Within DFT-PBE, a (001)-oriented surface of WMo₂Si₆ (tungsten molybdenum silicide) in C222, no. 21 (6.6 Å film) (remark: doubtful: it includes the strain energy of another functional's geometry) is found to have a specific surface energy of 2.04 J/m2. Within DFT (LDA), a (010)-oriented surface of K₂Au₂GeSe₄ in Fddd, no. 70 (7.0 Å film) is found to have an electron affinity of 3.45 eV.